With HISS, we obtain for Cd₄AsSe₂I (No. 121) (remark: doubtful) a directional harmonic mean hole mass ⟨1/mh*⟩⁻¹ of 0.305 m_0.